{"compound": "InK2TlCl4", "space_group": "P2/m", "method": "r2SCAN", "conduction-band effective mass [m_e]": 0.50}
{"compound": "Al4PAs2Sb", "space_group": "R3m", "method": "r2SCAN", "conduction-band effective mass [m_e]": 0.33}
{"compound": "ZnMg3Hg2S6", "space_group": "Cm", "method": "PBEsol", "conduction-band effective mass [m_e]": 0.15}
{"compound": "Zn2Be2Te3S", "space_group": "Cm", "method": "PBEsol", "conduction-band effective mass [m_e]": 0.23}
{"compound": "NaIrSe2", "space_group": "R-3m", "method": "PBEsol", "conduction-band effective mass [m_e]": 0.26}
{"compound": "SrLu2S2H4", "space_group": "I4/mmm", "method": "PBEsol", "remark": "doubtful: the gap is so narrow that the bands may be inverted", "conduction-band effective mass [m_e]": 0.66}
{"compound": "KB2TaO6", "space_group": "R-3", "method": "TASK", "remark": "doubtful", "conduction-band effective mass [m_e]": 1.21}
{"compound": "GaInTe2S", "space_group": "Cm", "method": "r2SCAN+D3(BJ)", "conduction-band effective mass [m_e]": 0.17}